Calculated properties

* beta-Ga2O3 [C2/m], Tc on Ga's site, charge +1, spin 3/2, on the Ga site with 6 O at a mean 2.00 Å, about Cs symmetry, nucleus: Ga with 6 O at 1.92 to 2.13 Å, 3.1 Å from the atom with the most spin, mean of 2 alike: HSE06 hybrid DFT (remark: the isotropic part lacks core polarization) principal value of A(⁶⁹Ga) closest to zero 33.5 MHz, ⁶⁹Ga A-tensor eigenvalue of intermediate magnitude 33.6 MHz, largest-magnitude principal value of the ⁶⁹Ga hyperfine tensor 37.4 MHz
* outward diffusion of H at the Ru(10-10) surface, the most weakly bound atom of an adsorbed layer of 14.4 H atoms/nm² (10 per cell), with the others left on the surface, from its most stable site up to 2.15 Å deep to that on the surface: rev-vdW-DF2 (remark: not checked against measurements; the saddle leads to a state with another adatom moved) zero-point-exclusive overall barrier height 0.37 eV, change in the energy barrier on including zero-point energy 0.05 eV, pre-exponential factor k<sub>0</sub> of the rate coefficient at 300 °C 8.8e+12 s⁻¹
* hydrolytic cleavage of the Si–O bond in aqueous SiH<sub>3</sub>-OH, extra explicit H2O: 3, medium: pure water, mechanism: direct with no adduct, not the lowest path found: ωB97M-V/SMD//B3LYP-D4 (remark: this method missed its lab check) overall free-energy barrier ΔG‡ (25 °C, largest climb from the reactants or any earlier minimum) 96.7 kJ/mol
* gas-phase dissociative electron attachment e⁻ + NbF4(OtBu) → NbF4⁻ + OtBu: B2GP-PLYP-D3(BJ)//ωB97X-D3(BJ) (remark: not checked against measurements) thermochemical threshold at 0 K 2.71 eV
* surface reaction cyclo[CCH(O)CHCHCH](ads) → cyclo[C(O)CCHCHCH](ads) + H(ads) on Cu(111): r2SCAN+rVV10//rev-vdW-DF2 (remark: the same calculation in rev-vdW-DF2 missed its lab check) activation energy from the adsorbed reactant 0.43 eV
* Si-N bond cleavage in SiF<sub>3</sub>-N(SiH<sub>3</sub>)<sub>2</sub> (silicon nitride cluster model) by CH3COOH in water, 3 extra explicit H2O, [etchant] = 1 M, associative pathway: PBE0-D3(BJ)/SMD//B3LYP-D4 (remark: this method missed its lab check; in ωB97M-V/SMD it lies below a neighboring minimum, so is no barrier from that side) ΔG‡(TS2, H transfer) measured from the separated reactants at 25 °C 8.2 kJ/mol
* H_i in low-density a-InGaZnO<sub>4</sub> (ρ = 4.75 g/cm³), 168-atom model no. 3: HSE06 + transition-state theory with r2SCAN prefactors (remark: a learned potential made the glass; the activation energy is too high, to judge by measurements) log10 of the Arrhenius prefactor of the diffusivity in cm²/s for charge +1 between 100 and 400 °C -1.7
* the reaction AlCl3* → AlCl2* + Cl* on Al/Ni-terminated NiAl(110) precovered with 2.4 acac per nm², 1.64 nm² cell, acac: acetylacetonate: rev-vdW-DF2 (remark: this method missed its lab check on clean surfaces' barriers; the saddle has no imaginary mode on a rigid slab) activation energy from the adsorbed reactant 0.18 eV, E<sub>TS</sub> relative to the gas-phase reactant -1.55 eV
* a single Al adatom at a close-packed step of Ir(100): RPBE (remark: the same calculation in r2SCAN+rVV10 missed its lab check on metal adatoms) E<sub>ads</sub>(step foot) relative to the gas-phase atom (negative = exothermic) -5.274 eV
* Ru diffusion along the Ir(111)/Ti-terminated TiN(111) coincidence interface, 16:13 surface unit cells, twist angle 13.9°, in-plane strain in TiN of 0.8% and 0.8%: RPBE (remark: the same calculation in r2SCAN missed its lab check; an idealized interface) relative energy of substitutional Ru, referenced to the most stable Ru state there 0.00 eV
* α-cristobalite SiO<sub>2</sub>(101) surface with 4.9 single silanol groups/nm², reaction Sn-O-H* + Zr(NMe2)4 → Sn-O-Zr(NMe2)3* + HNMe2 (next cycle's ligand exchange; following O-H* + SnCl4 → O-SnCl3* + HCl and then O-SnCl3* + H2O → O-SnCl2(OH)* + HCl and then O-SnCl2(OH)* + H2O → O-SnCl(OH)2* + HCl and then O-SnCl(OH)2* + H2O → O-Sn(OH)3* + HCl; the grafted Sn is bonded to one O and one OH of the surface), 1.63 nm² surface cell: HSE06-D3(BJ)//r2SCAN+rVV10 (remark: r2SCAN+rVV10 missed its lab check on barriers; no saddle was found; the barrier from the intact adsorbed state is unknown; the starting surface has a lower form) overall kinetic barrier (largest E<sub>later</sub> − E<sub>earlier</sub> over all pairs of states, counting desorption) 1.17 eV
* gaseous BH2(OtBu), name: (tert-butoxy)borane: binary-encounter-Bethe (BEB) theory on G0W0 levels//ωB97X-D3(BJ) (remark: not checked against measurements) incident electron energy at maximum ionization cross section 76 eV
* diamond (C), Ge substitutional next to a Mg substitutional (GeC–MgC), overall spin moment 1 μB when the defect charge is -1, 0 μB when it is -2: HSE06 hybrid DFT (remark: it has rearranged away from the named sites; the pair isn't bound at some charges; such energies were too low in their lab check) Franck-Condon photoionization energy for electron release from charge -2 0.78 eV, vertical emission energy for radiative capture of a hole by the defect in charge state -2 4.52 eV
* amorphous In-Ga-Zn oxide (In:Ga:Zn = 3:2:1), Zn atom (bonded to 4 O at 1.93 to 2.16 Å), defect-free, quenched sample 6: HSE06 on r2SCAN geometries (remark: such values missed their lab check; a learned potential made the glass) zinc-67 quadrupolar coupling C_Q 30.1 MHz
* amorphous oxide with a metal composition of In:Ga:Zn = 2:1:3, O atom (neighbours Zn at 2.03 Å (which has 4 O), In at 2.10 Å (5 O), Zn at 2.17 Å (5 O), In at 2.17 Å (6 O); 3.36 Å from the defect) at an O vacancy (charge 0; the missing O was bonded to 2 In and 2 Zn; nearest metals Zn at 1.4 Å, In at 1.8 Å, Zn at 1.9 Å, In at 2.5 Å and In at 3.5 Å): LAK ΔSCF on r2SCAN geometries (remark: not checked against measurements; a learned potential made the glass) E<sub>B</sub>(O 1s) − ⟨E<sub>B</sub>(O 1s, defect-free film)⟩ -0.34 eV
* TiSi [Pnma, orthorhombic], Br in an interstitial position (Br<sub>i</sub>), most stable configuration, Br on the site of a displaced Si atom, 5 Ti and 2 Si neighboring Br, host Si left off lattice positions, relative to Br<sub>2</sub> gas: r2SCAN meta-GGA (remark: not checked against measurements; the lowest interstitial has a host atom off its site, which may take a high barrier to reach; in the undisturbed crystal it would dissolve less, bind to vacancies more strongly and perhaps move faster; the small cell strains the interstitial, raising its energy) energy of solution ΔE<sub>sol</sub> (ZPE not included) 6.54 eV, dissolution energy including zero-point vibrational energy 6.57 eV
* the aqueous oxidation of the Si-H bond of Si(SiH3)3-H (a cluster model of silicon) by H2O2, 2 further explicit waters, etchant at 1 mol/L, multistep oxidation: PBE0-D3(BJ)/SMD//B3LYP-D4 (remark: this method missed its lab check) complexation free energy at 25 °C (reactant complex minus separated reactants) 26.0 kJ/mol, Gibbs free energy of the first transition state (Si-O bond formation) relative to the separated reactants at 25 °C 127.0 kJ/mol, Gibbs free energy of the intermediate (adduct) relative to the separated reactants at 25 °C 117.1 kJ/mol, G(TS2) − G(separated reactants) at 25 °C (TS2: H–O formation, Si–H and O–O cleavage) 130.5 kJ/mol, Gibbs free energy of the product complex relative to the separated reactants at 25 °C -380.2 kJ/mol
* non-crystalline As<sub>2</sub>Se<sub>3</sub>, reaction Se-Se + H2O → Se-OH + H-Se of one molecule with one Se-Se bond, at one typical 2.31 Å bond, attacked Se bonded to 1 Se and 1 As, leaving Se bonded to 1 Se and 1 As at 103° to the bond: r2SCAN+rVV10 (remark: barely checked against measurements; a learned potential made the glass; other bonds change too; probably about 0.2 eV too low, to judge by coupled cluster on molecules) saddle-point energy (isolated molecule + pristine glass taken as zero) 1.38 eV, E<sub>act</sub> with respect to the molecule's most favorable state next to the bond 1.91 eV
* monoclinic ZrO<sub>2</sub>, Ge substitutional on Zr next to a Ti substitutional on Zr (GeZr–TiZr), charge -2, atom: Ti with 7 O at 1.85 to 2.37 Å, part of the defect: r2SCAN meta-GGA QTAIM atomic charge of Ti in the ground state 2.29 e
* diamond cubic Si, Au substitutional next to a S substitutional (AuSi–SSi), overall spin moment 2 μB when the defect charge is +1, 1 μB when it is 0: HSE06 hybrid DFT (remark: the spin is unsure; such values missed their lab check) full width at half maximum of the emission band at 0 K for electron capture at charge +1 0.11 eV, emission FWHM at 0 K for hole capture in charge state 0 0.12 eV
* H<sub>2</sub>O<sub>2</sub> oxidation of the Si–H bond in Si(OSiH<sub>3</sub>)(SiH<sub>3</sub>)<sub>2</sub>-H in water in the presence of HCl (cluster model of native oxide on Si), microsolvated by 3 additional waters, 1 M etchant with its components preassociated, oxidation via a stepwise route: ωB97M-V/C-PCM//B3LYP-D4 (remark: this method missed its lab check; in ωB97M-V/SMD it lies below a neighboring minimum, so is no barrier from that side) relative Gibbs free energy of TS1 (Si-O bond forming and 2 H transfers, 25 °C, separated reactants set to zero) 114.8 kJ/mol
* cubic GaSb, antisite Sb on the Ga sublattice (SbGa), overall spin moment 1 μB when the defect charge is +1, 0 μB when it is 0: HISS (remark: such barriers missed their lab check, and real ones can be far lower) classical activation energy for electron capture at charge +1, from the CC diagram 0.16 eV, Marcus barrier for electron capture in charge state +1 0.11 eV, classical barrier for hole capture at charge state 0 (configuration-coordinate diagram) 2.12 eV, Marcus barrier for hole capture in charge state 0 2.17 eV
* RhSi [Pnma, orthorhombic], Ag in an interstitial position (Ag<sub>i</sub>): r2SCAN meta-GGA (remark: not checked against measurements; it pushes an atom of Rh off its site) E<sub>sol</sub>(Ag) vs. bulk Ag 4.08 eV
* dissociation step *Mo(CH<sub>2</sub>CHCH<sub>2</sub>)(CO)<sub>2</sub> → *Mo(CH<sub>2</sub>CHCH<sub>2</sub>)(CO) + *CO on the (111) facet of Mo: rev-vdW-DF2 (remark: this method puts whole depositions too far uphill) energy change of the surface reaction, each species adsorbed on its own 0.06 eV
* bare anatase-phase TiO<sub>2</sub> (101) substrate, F atom (in C4F6; bonded to C, and to Ti of the surface; F-C 1.32 Å, F-surface Ti 2.55 Å) of reacted hexafluorobutadiene (rearranged), coverage 0.86 × 10¹⁴ cm⁻²: HSE06 ΔSCF on r2SCAN+rVV10 geometries (remark: not checked against measurements; other products may be lower) ΔBE F 1s vs. gaseous C<sub>4</sub>F<sub>6</sub> reference (F bonded to C, r(F–C) 1.35 Å) 0.66 eV
* wurtzite AlN [P63mc], Be on Al's site next to Mg on Al's site, charge -1, spin 1/2, about Cs symmetry, nucleus: Mg with 4 N at 1.98 to 2.20 Å, part of the defect, 2.2 Å from the atom with the most spin: r2SCAN on HSE06 geometries ²⁵Mg quadrupolar coupling constant C<sub>Q</sub> 18.3 MHz, local spin population from Voronoi analysis 0.031 electrons
* hydroxylated monoclinic HfO<sub>2</sub>(-111) surface (2.3 terminal OH/nm², 2.3 bridging OH/nm²), surface O atom (bonded to Hf, and to Al of the adsorbate; 0.1 Å above the adsorbate-free surface's top heavy atom) beside the adsorbed product of the step O-H* + O-AlMe(OiPr)* → (O)2Al(OiPr)* + CH4 (earlier: AlMe2(OiPr) monomer binds at O-H and loses Me as CH4), coverage 0.76 × 10¹⁴ cm⁻²: r2SCAN ΔSCF on r2SCAN+rVV10 geometries (remark: its lab check passed, but had no case like this; the product may have lower forms) binding energy E<sub>b</sub> of the oxygen 1s level with respect to the vacuum level of the surface without adsorbates (calibrated to one measured line) 534.57 eV, O 1s core-level shift with respect to the substrate line -0.63 eV, O 1s CLS in the initial-state approximation, relative to the substrate peak -1.11 eV, final-state component of the O 1s CLS (referenced to the substrate line) 0.48 eV
* Ga-Zn-O in the amorphous phase (Ga:Zn at. ratio 1:1), Zn atom (bonded to 4 O; 3.77 Å from the defect) at an O vacancy holding two H (charge +2; as one H on metal and a hydroxyl; the missing O was bonded to 1 Ga and 2 Zn; nearest metals Ga at 1.7 Å, Zn at 2.1 Å, Zn at 2.1 Å, Zn at 2.9 Å and Zn at 3.8 Å): r2SCAN meta-GGA (remark: such values missed their lab check; a learned potential made the glass) zinc-67 quadrupolar coupling C_Q -12.7 MHz, η<sub>Q</sub> 0.12
* first transition state in the aqueous cleavage of the Ge-Ge bond of Ge(OH)3-GeH3 (a cluster model of germanium) by water (helped by H3PO4), 3 further explicit waters, etchant at 1 mol/L, associative path; at this point: Ge-O forms and H transfer: ωB97M-V/SMD//B3LYP-D4 Wiberg bond order between the central Ge and the leaving Ge 0.91, IAO-derived charge of the germanium center 1.30 e, IAO partial charge of the leaving germanium atom 0.33 e, Ge-O WBO (bond being formed) 0.21
* single Zr adatom on monolayer MoTe<sub>2</sub>: transition-state theory on rev-vdW-DF2 with r2SCAN+rVV10's prefactor (remark: the same calculation in r2SCAN+rVV10 missed its lab check on barriers; a closer site of lower spin may have been missed) hopping rate per path in the easiest direction at 25 °C 72000 s⁻¹, hopping rate per path in the easiest direction at 100 °C 2.8e+06 s⁻¹, hopping rate per path in the easiest direction at 250 °C 1.8e+08 s⁻¹, hopping rate per path in the easiest direction at 400 °C 1.9e+09 s⁻¹
* amorphous In-Ga oxide (In:Ga = 1:1), O atom (bonded to 3 In at 2.04 to 2.10 Å), defect-free, quenched sample 6: HSE06 on r2SCAN geometries (remark: such values missed their lab check; a learned potential made the glass) C_Q(¹⁷O) 5.37 MHz
* amorphous oxide with a metal composition of In:Ga:Zn = 1:1:2, Ga atom (bonded to 4 O at 1.83 to 1.91 Å) (the higher in coupling of 2 such), sample 8, generated by quenching, no defect introduced: r2SCAN meta-GGA (remark: such values missed their lab check; a learned potential made the glass) gallium-71 quadrupolar coupling C_Q -7.7 MHz, η<sub>Q</sub> 0.88